Computed values

| Compound | Symmetry | Case | Functional | Remark | Result |
|---|---|---|---|---|---|
| Mg5Rh6P | C2/m | Fe substituting for Rh (13-fold site), 1 in 12 | DFT-PBEsol | - | energy of substitution 1.19 eV |
| TaPd2Au6 | C2/m | - | MS-B86bl | doubtful | DOS near EF (about ±0.2 eV) 0.472 states/eV per atom |
| ordered Mg0.25Zn0.75Rh(11-20) slab | R-3m | 10.6 Å thick | DFT (LDA) | - | DOS near EF (about ±0.2 eV) 0.967 states/eV per atom |
| BaIr2As2 | I4/mmm | - | HSEsol | - | DOS near EF (about ±0.2 eV) 0.438 states/eV per atom |